First-principles data

Task: estimate the r²SCAN+rVV10 result for CsHgF₃(110) (Pm3̄m) covered by CdS(110) (F4̄3m).
Answer: W_sep 0.734 J m⁻², shortest distance across the interface 2.16 Å and dipole-induced potential shift at the interface 0.722 eV

Task: estimate the r²SCAN+rVV10 result for I41/amd MoB(001) on F-43m BP(110) (remark: this method failed a lab check: work of separation).
Answer: W_sep 2.67 J m⁻²

Q: What does r²SCAN+rVV10 give for Fm-3m Xe(100) on F-43m GaAs(100), fit 2?
A: The W_sep is 0.156 J m⁻², the shortest distance across the interface is 3.71 Å and the dipole-induced potential shift at the interface is -0.282 eV.

Task: estimate the r²SCAN+rVV10 result for Nb₃B₂(110) (P4/mbm) covered by Pt(110) (Fm3̄m), lattice match 2.
Answer: W_sep 5.79 J m⁻², shortest distance across the interface 2.20 Å and V_CPD 1.72 eV

Q: What does r²SCAN+rVV10 give for CaIn₂P₂(101̄0) (P6₃/mmc) covered by Ti₃AlN(110) (Pm3̄m) (remark: this method failed a lab check: work of separation)?
A: The W_sep is 1.97 J m⁻².

Q: What does r²SCAN+rVV10 give for Pd(001)/ZnO(101̄0) (wurtzite type) (remark: this method failed a lab check: a work of adhesion's change between two substrates)?
A: The W_sep is 1.92 J m⁻², the work of adhesion W_ad (at most 2γ_metal) is 1.92 J m⁻² and the Young contact angle θ_Y is 94.9 deg.

Q: What does r²SCAN+rVV10 give for P4/nmm BaHCl(001) on P63/mmc BaNiO3(11-20)?
A: The W_sep is 0.664 J m⁻², the shortest distance across the interface is 2.74 Å and the dipole-induced potential shift at the interface is 0.619 eV.

Q: What does r²SCAN+rVV10 give for Nb₂GaC(0001) (P6₃/mmc) covered by LaMg₃(111) (Fm3̄m)?
A: The W_sep is 2.83 J m⁻², the shortest distance across the interface is 2.91 Å and the V_CPD is -1.14 eV.